Bi_4 on bare Ge(100)-p(2×2) with tilted (buckled) dimers, most stable structure located, not reacted with the substrate by r²SCAN+rVV10 (remark: this method missed its lab check) => per-atom atomisation energy of the adsorbed cluster into gas-phase atoms, leaving the clean slab 2.93 eV, reaction energy for dissociation into adsorbed fragments of 2 and 2 atoms -0.25 eV
monoclinic ZrO2, N_O–N_O complex, charge +3, spin 1/2, on the O site with 3 Zr at a mean 2.09 Å and the O site with 3 Zr at a mean 2.09 Å, about C1 symmetry, nucleus: O with 4 Zr at 2.05 to 2.34 Å, 3.64 Å from the atom with the most spin by HSE06 => isotropic ¹⁷O hyperfine constant A_iso -3.95 MHz, anisotropic ¹⁷O hyperfine coupling constant b (A∥ = a + 2b) -1.82 MHz, ¹⁷O nuclear quadrupole coupling e²Qq/h 0.85 MHz, η 0.07, Voronoi spin population of the atom 0.012 electrons, s-orbital spin population in the atom's PAW sphere 0.001 electrons
a-GaZnO (Ga:Zn = 2:1), O atom (bonded to 2 Ga and 1 Zn; 3.67 Å from the defect) at an O vacancy with one H 2.8 Å away (charge -1; as H on metal; the missing O was bonded to 2 Ga and 1 Zn; the metals nearest to the vacant site are Ga at 1.5 Å, Ga at 1.5 Å, Zn at 2.6 Å, Ga at 3.5 Å and Zn at 3.5 Å) by HSE06 on r²SCAN geometries (remark: such values missed their lab check; a learned potential made the glass; metals trap two of the electrons) => ¹⁷O QCC (C_Q) 4.39 MHz
PH3* dissociation to PH2* + H* over the hexagonal MoSi2(10-11) surface with Si termination by harmonic transition-state theory on r²SCAN+rVV10//rev-vdW-DF2 (remark: the same calculation in rev-vdW-DF2 missed its lab check on barriers; the surface itself rearranges) => log₁₀(k_−1/s⁻¹), reverse step, per site with θ = 1 for each reacting adsorbate, T = 300 °C -0.3
PH3 on α-quartz SiO2(10-10) with 7.6 vicinal OH nm⁻², non-dissociative adsorption, θ = 0.76 nm⁻² by r²SCAN+rVV10 => shortest nonbonded distance from P of the adsorbed species to H of the substrate surface 2.27 Å, largest P-H bond length change upon adsorption -0.007 Å
zircon-type HfSiO4, P_Si–H_i complex, charge -2, atom: O with 1 P at 1.60 Å and 2 Hf at 2.16 to 2.34 Å, 1.6 Å from the defect by PBEsol ΔSCF on r²SCAN geometries (remark: such values missed their lab check) => ΔEB(O 1s) relative to the perfect crystal -0.31 eV
zinc blende InP (F-43m, No. 216), Ni_i defect, most stable configuration on the diffusion path by r2SCAN (remark: this method missed its lab check) => V_rel (q = 0) 3.8 Å^3
reaction Hf(CH3O)(MeCp)2(CH3)(NH3)* → Hf(CH3O)(MeCp)2(CH3)(NH2)* + H* on Hf/N-terminated HfN(100) by r²SCAN+rVV10//rev-vdW-DF2 (remark: this method puts whole depositions too far uphill) => reaction energy for separately adsorbed reactants and products -0.28 eV